First-principles data

At the r2SCAN+rVV10 with HSE06 band edges level, H in an interstitial position in GeS in P2₁/m (defect formation energy minimized over growth conditions) (remark: The perfect crystal gains by a distortion that a defect or a carrier set off in another calculation, so it is probably unstable at 0 K, and these numbers are for the undistorted form) shows a defect formation energy of the +1 charge state for EF at the valence band edge of 1.40 eV, a defect formation energy of the 0 charge state for EF at the valence band edge of 1.77 eV and a defect formation energy of the -1 charge state for EF at the valence band edge of 2.31 eV.
According to DD-RSH-CAM, an O vacancy in MgBaO₂ in P4/nmm (Wyckoff site 2a, x = 0.75, y = 0.25, z = 0) (remark: further charges may be stable) has a (2+/+) CTL above the VBM of 3.99 eV, a (2+/+) CTL below the CBM of 1.68 eV, a (+/0) CTL above the VBM of 4.62 eV and a donor ionization energy (+/0) of 1.05 eV.
At the r2SCAN+rVV10 with HSE06 band edges level, O at the P position in Mg₂BaP₂ in P3̄m1 (defect formation energy minimized over growth conditions) shows an E_form (EF at midgap) of 1.48 eV.
At the r2SCAN level, a dilute Si solute in cubic Laves phase LaAl2 in Fd-3m (remark: it replaces Al; with a chemical potential of -0.69 eV for the replaced atom) shows an enthalpy of dissolution of the solute from its elemental form of -0.59 eV.
According to HSE06, the (0001) surface of W7MoSe16 in P-6m2 (ending in 4 Se over 4 W, from the bulk band edges) has a valence band maximum below the vacuum level of 5.20 eV.
According to HSE06, Sn at the C position in 4H-SiC in P6₃mc (Wyckoff position 2b at (1/3, 2/3, 0.44)) has a zero-phonon line for electron capture in charge state +1 of 2.22 eV, a lattice reorganization energy λ (e⁻ capture, initial q = +1) of 0.39 eV, an average phonon energy ⟨ħω⟩ for electron trapping at a defect of charge +1 of 83 meV, a lower bound to the Huang-Rhys S factor for electron capture at a centre in charge state +1 of 4.7, a classical ΔEb for nonradiative electron capture at charge +1 of 2.18 eV and a photoluminescence peak energy for radiative recombination of a conduction-band electron with the defect in charge state +1 of 1.84 eV.
At the r2SCAN level, a dilute solid solution of copper in Ga₅CoSc₃ in P6̄2m (remark: it replaces Co; with a chemical potential of -0.62 eV for the replaced atom) shows an enthalpy of dissolution of the solute from its elemental form of -0.85 eV.
At the r2SCAN with HSE06 band edges level, Al at the Ge position in pseudowollastonite-type BaGeO₃ (atomic position 4e: 0, 0.83, 0.25) shows a free-to-bound emission linewidth at 300 K (electron capture in charge state 0) of 0.58 eV.
At the r2SCAN with HSE06 band edges level, a S vacancy in 8H-ZnS (Wyckoff 2b, x = 1/3, y = 2/3, z = 0.47, at the chemical potential limit most favourable to the defect) (remark: further charges may be stable) shows a defect formation energy of the +2 charge state for EF at the valence band edge of -1.21 eV, a defect formation energy of the +1 charge state for EF at the valence band edge of 0.84 eV, a defect formation energy of the 0 charge state for EF at the valence band edge of 2.01 eV, a defect formation energy of the -1 charge state for EF at the valence band edge of 4.95 eV and a defect formation energy of the -2 charge state for EF at the valence band edge of 7.88 eV.
According to r2SCAN, the (100) facet of Sc₅SiTe₄ in I4/m (a half layer of ScTe termination above ScSi and, on the other side, a half layer of ScTe termination above Te) has an avg. surface energy γs of 0.72 J/m2 and a mean direction-averaged surface stress (tensile positive) of 1.0 N/m.
According to r2SCAN with HSE06 band edges, a F antisite on the O site in TaZnO₃F in P1̄ (2i site at (0.21, 0.38, 0.9)) (remark: further charges may be stable) has a (+/−) CTL above the VBM of 4.88 eV and a (+/−) CTL below the CBM of 1.10 eV.
At the HSE06 level, N at the O position in Pd₅Sr₆O₁₅ in C2 (crystallographic site 2b, atomic coordinates (0, 0.32, 0.5)) shows a (+/0) CTL above the VBM of 0.42 eV, a donor ionization energy (+/0) of 2.13 eV, an acceptor ionization energy (0/−) of 1.18 eV and a (0/−) CTL below the CBM of 1.37 eV.
At the r2SCAN level, the (0001) facet of hcp Re (Re termination above Re) shows a Δz of surface Re (positive away from the slab center) of -0.09 Å.
According to r2SCAN with HSE06 band edges, F on O's site in Ag2Ti4O9 in C2/m (site 4i at 0.48 0 0.14, in equilibrium with the phases into which the crystal would decompose) (remark: further charges may be stable) has a defect formation energy of the +1 charge state for EF at the valence band edge of -0.73 eV and a defect formation energy of the 0 charge state for EF at the valence band edge of 1.87 eV.
At the HSE06 level, the (001) facet of BeZn₃S₄ in I4̄2m (a half layer of Zn termination above 2 S, from the bulk band edges) shows an electron affinity of 2.17 eV.
At the HSE06 level, WTe₂ in P6₃/mmc shows a theoretical band gap energy Eg of the free-standing monolayer of 1.48 eV.